First-principles data

When the As–vacancy complex (As(Si)–V(O)) in alpha-quartz silica (charge 0, spin 1/2, about C1 symmetry, nucleus: O with 2 Si at 1.62 to 1.63 Å, 1.63 Å from the atom with the most spin) is calculated with HSE, the local p-channel spin population (PAW-sphere projection) is 0.024 electrons.
When a W dopant on a Hf site in baddeleyite-type hafnium oxide (charge -1, spin 3/2, about C1 symmetry, nucleus: O with 2 Hf at 2.03 to 2.11 Å and 1 W at 2.11 Å, 2.11 Å from the atom with the most spin) is calculated with HSE, the local p-channel spin population (PAW-sphere projection) is 0.012 electrons.
We ran HSE on a F dopant on an O site in theta-alumina (charge 0, spin 1/2, on the O site with 3 Al at a mean 1.79 Å, about Cs symmetry, nucleus: O with 4 Al at 1.80 to 1.99 Å, 1.8 Å from the atom with the most spin, mean of 2 alike) (remark: this charge is never the stable one) and found that its local p-channel spin population (PAW-sphere projection) is 0.026 electrons.
When a vacancy on the N sublattice in beta-silicon nitride (charge -2, spin 1/2, on the N site with 3 Si at a mean 1.74 Å, about Cs symmetry, nucleus: N with 3 Si at 1.70 to 1.83 Å, 1.83 Å from the atom with the most spin) is calculated with HSE, the local p-channel spin population (PAW-sphere projection) is 0.030 electrons.
When a vacancy of Zn in InGaZnO4 (space group P2/m) (Ga and Zn ordered in rows, charge -1, spin 1/2, about Cs symmetry, nucleus: O with 2 Ga at 1.84 Å and 1 Zn at 2.16 Å, 3.06 Å from the atom with the most spin) is calculated with HSE (remark: this charge is never the stable one), the local p-channel spin population (PAW-sphere projection) is 0.026 electrons.